Calculated properties

[r2SCAN] Pd8Au2AlIn (space group P-1): energy of formation = -0.40 eV/atom